Computed values

According to r2SCAN, BiSbTe3 (R3m) has a lattice parameter along the a axis of 4.388 angstrom, a lattice parameter c of 29.90 angstrom, a mass density of 7.130 g/cm3 and an avg. NN distance r_NN of 3.068 angstrom.